Task: estimate the LC-ωPBE-D3(BJ)/SMD//B3LYP-D4 result for HF-induced scission of the Si–O linkage of Si(OH)3-OH in the aqueous phase (2 additional explicit H₂O, etchant at 1 mol L⁻¹, alternative pathway (associative) rather than the lowest found) (remark: this method missed its lab check).
Answer: effective activation Gibbs energy at 25 °C (maximum rise above the lowest preceding minimum, reactants included) 73.4 kJ mol⁻¹

Q: What does PBE0-D3(BJ)/SMD//B3LYP-D4 give for the aqueous cleavage of the Ge-Ge bond of Ge(GeH3)F2-GeH3 (a cluster model of germanium) by HF (3 further explicit waters, etchant at 1 mol/L, direct path with no adduct) (remark: this method missed its lab check; ωB97M-V's barriers for Ge and SiGe are far above those from measured etch rates)?
A: The effective activation Gibbs energy at 25 °C (maximum rise above the lowest preceding minimum, reactants included) is 149.5 kJ mol⁻¹ and the log10 of the reaction rate per bond in 1/s from the Eyring equation at 25 °C with 1 M etchant is -13.4.

Task: estimate the DLPNO-CCSD(T)/CBS//B3LYP-D4 plus ωB97M-V/SMD solvation result for the cleavage of the Ge–H bond in the germanium cluster model GeH(GeH3)2–H by HF in aqueous solution (reactants plus 3 explicit H2O, etchant conc. 1 M, direct non-adduct route) (remark: this method missed its lab check; ωB97M-V's barriers for Ge and SiGe are far above those from measured etch rates).
Answer: effective activation Gibbs energy at 25 °C (maximum rise above the lowest preceding minimum, reactants included) 168.3 kJ mol⁻¹ and log10 of the reaction rate per bond in 1/s from the Eyring equation at 25 °C with 1 M etchant -16.7

Q: What does ωB97M-V/SMD//B3LYP-D4 give for Hf–O bond cleavage in Hf(OH)2F-OHf(OH)3 (a cluster model of HfO2) by H3PO4 in aqueous solution (3 additional explicit water molecules, 1 M etchant, alternative to the lowest pathway found, incoming group binds to the metal first) (remark: this method missed its lab check; the vibrations don't confirm a saddle; the metal has fewer neighbors than in many solids, so may react far more easily than its film; the metal may hold too few waters; ωB97M-V's barriers on metals are below measured ones; forms with a further bridge, which can be much lower, were left out)?
A: The effective activation Gibbs energy at 25 °C (maximum rise above the lowest preceding minimum, reactants included) is 75.3 kJ mol⁻¹.